{"compound": "Eu3Be3Si2As", "space_group": "P-6m2, hexagonal", "method": "r²SCAN+rVV10", "highest magnetic moment on any atom [Bohr magnetons]": 6.82, "net magnetization [T]": 1.47, "absolute spin polarisation at the Fermi level [%]": 90, "energy by which FM order is favored over the best competing order [meV per magnetic atom]": 28}
{"compound": "Ba2SrSnN", "space_group": "P4/mmm", "method": "DFT (PBEsol)", "remark": "the magnetic order is undecided", "highest magnetic moment on any atom [Bohr magnetons]": 0.26, "net magnetization [T]": 0.02, "absolute spin polarisation at the Fermi level [%]": 19, "energy by which FM order is favored over the best competing order [meV per magnetic atom]": 0.0}